DFT results

Nb3WSi2C6 (P3m1, no. 156), neutral C vacancy (site 1 of 6), supercell of 36 atoms
functional: SOGGA11
electronic density of states near the Fermi level (within about 0.4 eV): 0.477 states/eV per atom

D03 Fe3Ga, Os substitutional on Fe (next to 8 Fe), 1 out of 24
functional: BLYP
electronic density of states near the Fermi level (within about 0.4 eV): 1.060 states/eV per atom
near-EF spin polarization: -33.24 %
net spin magnetization integrated over the cell: 47.92 Bohr magnetons
maximum local spin moment: 2.417 Bohr magnetons

L12 Fe3Pt (Pm-3m)
functional: DFT-PBEsol
electronic density of states near the Fermi level (within about 0.4 eV): 1.244 states/eV per atom
near-EF spin polarization: -26.07 %
maximum local spin moment: 2.621 Bohr magnetons
experiment: ordered moment 2.7 μB (Cu3Au type, for Fe, 4.2 K, atomically ordered)

Fe3Co4 (I4/mmm, no. 139), neutral Co-on-Fe antisite (site 1 of 2), supercell of 35 atoms
functional: DFT-r2SCAN
electronic density of states near the Fermi level (within about 0.4 eV): 0.494 states/eV per atom
near-EF spin polarization: -47.39 %
net spin magnetization integrated over the cell: 79.66 Bohr magnetons
maximum local spin moment: 3.066 Bohr magnetons

SrAg4Ge2 (P2/m, no. 10), neutral Ag self-interstitial, supercell of 28 atoms
functional: BLYP
electronic density of states near the Fermi level (within about 0.4 eV): 0.310 states/eV per atom

IrRh2Al8 (P1, no. 1)
functional: SCAN
electronic density of states near the Fermi level (within about 0.4 eV): 0.326 states/eV per atom

SnPt2SSe5 (P3m1, no. 156), neutral Se-on-Pt antisite (next to 6 Se), supercell of 36 atoms
functional: rVV10
electronic density of states near the Fermi level (within about 0.4 eV): 0.208 states/eV per atom

HfTa2MoC3 (R3m, no. 160), Nb substitutional on Ta (site 1 of 2), 1 out of 8
functional: r2SCAN+SOC
electronic density of states near the Fermi level (within about 0.4 eV): 0.271 states/eV per atom

HfNi6Sn (P4/mmm, no. 123)
functional: rev-vdW-DF2
remark: doubtful: the average over energy may be far from the value at the Fermi level itself, and can even change the other way
electronic density of states near the Fermi level (within about 0.4 eV): 0.572 states/eV per atom

FeCo2PtNi4 (P4mm), neutral Pt-on-Ni antisite (next to 4 Co, 4 Ni and 4 Pt), 32-atom cell
functional: DFT-r2SCAN
electronic density of states near the Fermi level (within about 0.4 eV): 0.818 states/eV per atom
near-EF spin polarization: -61.72 %
net spin magnetization integrated over the cell: 38.3 Bohr magnetons
maximum local spin moment: 2.990 Bohr magnetons

Au4GaSnSb2 (I4/mmm, no. 139), neutral Ga vacancy, supercell of 32 atoms
functional: DFT-PBEsol
electronic density of states near the Fermi level (within about 0.4 eV): 0.448 states/eV per atom

Au4InSb (P2/c, no. 13)
functional: SCAN+rVV10
electronic density of states near the Fermi level (within about 0.4 eV): 0.333 states/eV per atom

TiTa2AlC2 (P63/mmc), neutral C vacancy, 48-atom cell
functional: DFT-r2SCAN
electronic density of states near the Fermi level (within about 0.4 eV): 0.273 states/eV per atom

LiSr3Ru2O9 (P-3, no. 147), neutral H interstitial, supercell of 45 atoms
functional: r2SCAN-L
electronic density of states near the Fermi level (within about 0.4 eV): 0.588 states/eV per atom

Sb3Te2 (R-3m, no. 166), I substitutional on Te, 1 out of 26
functional: r2SCAN+D4
electronic density of states near the Fermi level (within about 0.4 eV): 0.462 states/eV per atom

alpha-Cr
functional: r2SCAN+rVV10
electronic density of states near the Fermi level (within about 0.4 eV): 0.673 states/eV per atom

Ta2Ni3Zn (P6_3/mmc, no. 194)
functional: DFT-PBEsol
electronic density of states near the Fermi level (within about 0.4 eV): 1.055 states/eV per atom
isotropic shear modulus μ (Hill approximation): 105.7 GPa
Hill-averaged Young's modulus: 274.0 GPa
second-order elastic constant C11: 381.9 GPa
second-order elastic constant C12: 136.9 GPa
second-order elastic constant C13: 141.2 GPa

Hf2Ti2CN3 (P4/mmm, no. 123)
functional: DFT (LDA)
electronic density of states near the Fermi level (within about 0.4 eV): 0.366 states/eV per atom

Hf3V2Se9Te (P3m1, no. 156)
functional: DFT-r2SCAN
electronic density of states near the Fermi level (within about 0.4 eV): 0.322 states/eV per atom
near-EF spin polarization: 69.58 %
maximum local spin moment: 1.494 Bohr magnetons

Ta3WS6Se2 (Imm2, no. 44)
functional: HSE06+D3(BJ)
electronic density of states near the Fermi level (within about 0.4 eV): 0.394 states/eV per atom

Mg3Y3PdGa2 (P31m, no. 157), neutral Pd-on-Ga antisite, supercell of 27 atoms
functional: DFT-PBEsol
electronic density of states near the Fermi level (within about 0.4 eV): 0.764 states/eV per atom

TiCo6Al5 (Cmmm, no. 65), neutral Co-on-Al antisite (site 1 of 3), supercell of 36 atoms
functional: DFT-r2SCAN
electronic density of states near the Fermi level (within about 0.4 eV): 0.393 states/eV per atom
near-EF spin polarization: 37.52 %
net spin magnetization integrated over the cell: 10.02 Bohr magnetons
maximum local spin moment: 2.195 Bohr magnetons

Sr2In3 (Fdd2), neutral Sr vacancy, 30-atom cell
functional: DFT-PBEsol
electronic density of states near the Fermi level (within about 0.4 eV): 0.627 states/eV per atom

Sc3Ni2In4 (P-6), Ga substituting for In (11-fold site), 1 in 12
functional: DFT-HSE06
electronic density of states near the Fermi level (within about 0.4 eV): 0.272 states/eV per atom